r²SCAN+rVV10 gives clean CoSi₂(111) (Si-Co-Si trilayer at the surface) after uptake of 8.2 I/nm² (1.10 nm² cell) a number of broken back bonds in the cell of 0.
HSE06 predicts that the In-Se pair (InSi–SeSi) in Si-I (in its lowest form at each charge) has a transition level above valence band (+1/0) of 0.93 eV, a pressure coefficient of the transition level's height above the valence band (+1/0) of -5 meV/GPa and a pressure coefficient of the transition level's depth below the conduction band (+1/0) of -13 meV/GPa.